Computed values

interstitial H at the Σ5 (210)[001] symmetric tilt grain boundary in rock-salt TiN (area per solute atom of 0.80 nm²) was studied in DFT (PBEsol) (remark: not checked against measurements), where its energy of the solute at its most stable segregation site minus that at an interstitial site in bulk TiN equals -2.52 eV.
Ge–Si bond oxidation in Ge(SiH3)(OH)2-SiH3 (SiGe cluster model) by aqueous H2O2 (6 extra explicit H2O, [etchant] = 1 M, multistep oxidation pathway) was studied in PBE0-D3(BJ)/SMD//B3LYP-D4 (remark: this method missed its lab check), where its G_rel of the first intermediate (uncleaved bond) at 25 °C, referenced to the free reactants equals 74.9 kJ/mol, its free energy of the second intermediate with respect to the isolated reactants, bond unbroken, 25 °C equals 47.3 kJ/mol, its ΔG(INT3) vs. separated reactants, bond cleaved with no group replacing it, T = 25 °C equals 39.9 kJ/mol and its Gibbs energy of the fourth transition state relative to the separated reactants (Ge-O forms, O-O breaks and 2 H transfers, 25 °C) equals 73.3 kJ/mol.